formula; space group; method; remark; result
(11-20)-oriented In3YNd2O9 surface; P6_3cm, no. 185; r²SCAN+rVV10; 4f levels left out; IP 5.88 eV
ScMoB2O6; R-3, no. 148; r2SCAN; -; "modulus of elasticity in shear 81 GPa; Young's modulus 212 GPa"